## HfSSe (C2/m), pressure: 1.5 GPa
r2SCAN+rVV10 results
lowest optical phonon at the zone centre (negative if imaginary): 58.31 cm⁻¹

## TaNbB$_{2}$ (tantalum niobium boride) (R-3m)
GGA-PBE results
lowest optical phonon at the zone centre (negative if imaginary): 183.3 cm⁻¹

## B$_{4}$As$_{3}$Sb (Cm), (001) plane strained biaxially by -3%, remaining dimensions unchanged
GGA-PBEsol results
lowest optical phonon at the zone centre (negative if imaginary): 108.8 cm⁻¹

## CrGa4 (Immm)
PET-OMat-S (machine-learned potential) results
remark: not the ground state
lowest optical phonon at the zone centre (negative if imaginary): -52.00 cm⁻¹

## RbLiTa$_{2}$O$_{6}$ (rubidium lithium tantalum oxide) (Pmm2)
SevenNet-0 (machine-learned potential) results
lowest optical phonon at the zone centre (negative if imaginary): 70.92 cm⁻¹

## HfSiC$_{2}$ (P6$_{3}$mc), (10-10) plane strained biaxially by +1.5%, remaining dimensions unchanged
GGA-PBEsol results
lowest optical phonon at the zone centre (negative if imaginary): 47.13 cm⁻¹

## Ni2Cu3Ag3 (P-6m2)
EAM (force field) results
lowest optical phonon at the zone centre (negative if imaginary): -54.87 cm⁻¹

## CdTe (cadmium telluride), uniaxial [001] strain of +3.6%
rSCAN results
lowest optical phonon at the zone centre (negative if imaginary): 133.3 cm⁻¹